Task: estimate the DFT-r2SCAN result for an O atom (bonded to 1 In, 1 Ga and 1 Zn; 3.38 Å from the defect) at an O vacancy holding two H (charge 0; as two H on metals; the missing O was bonded to 2 In and 1 Ga; nearest metals Ga at 1.9 Å, In at 2.0 Å, In at 2.5 Å, Zn at 3.1 Å and Ga at 3.4 Å) in amorphous InGaZnO4 (cooled at 3 K/ps) (remark: not checked against measurements; a learned potential made the glass; with the core hole its sign may differ).
Answer: O 1s binding energy shift without final-state effects, relative to the O average in the defect-free film -0.29 eV and initial-state ΔBE(O 1s) vs. the same atom without the defect -0.06 eV